With DFT (r2SCAN), we obtain for PdSn3 [Cmce, orthorhombic] (+0.5% biaxial strain parallel to (001)) a longest distance from Pd to its first shell of neighbours of 2.960 Å and a strain normal to the (001) plane of -0.363 %.
Calculations on ZnNbF6 [Fm-3m, cubic] with PET-MAD-S 1.6 (machine-learned potential) yield a shear modulus (Hill average) of 28.65 GPa, a Young's modulus (Hill average) of 77.56 GPa, an elastic constant C11 of 191.2 GPa, an elastic constant C12 of 36.79 GPa, an elastic constant C44 of 12.56 GPa and a Poisson's ratio (Hill average) of 0.354.
Calculations on BaGe4O9 [P321] (-1.6% biaxial strain in the (11-20) plane) with hybrid DFT (HSE06) yield a calculated band gap of 5.28 eV.
Calculations on Co2Pt [C2/m, monoclinic] (ferromagnetic) with v2-sregTM yield a calculated band gap of 0.00 eV.
With PET-MAD-S 1.6 (machine-learned potential), we obtain for Pb2Sn3HgTe6 [C2/m, monoclinic] (-1.6% [010] uniaxial strain) a volume of 32.7 Å³ per atom.
Calculations on KBaAs [F-43m, cubic] (lattice fixed to that of KBaSb) with SOGGA yield a mean electron effective mass of 0.20 electron masses.
With PBEsol+DMFT, we obtain for Ta2TiWCo8 [P-4m2, tetragonal] (external pressure of 4 GPa) a largest lasting moment of a d shell in the paramagnet of 0.307 μB, a largest instantaneous moment of a d shell of 1.614 μB and a mass enhancement of the quasiparticles of 1.425.
Calculations on Ti3Cu4SiGe [P-62c, hexagonal] with PET-OMAD-S (machine-learned potential) yield a shear modulus (Hill average) of 71.56 GPa, a Young's modulus (Hill average) of 184.1 GPa, a highest zone-centre vibration of the computed cell of 377.6 cm⁻¹, an energy relative to the P-6 order of 1.362 meV/atom, a Poisson's ratio (Hill average) of 0.287 and a longitudinal speed of sound in a polycrystal of 5.931 km/s.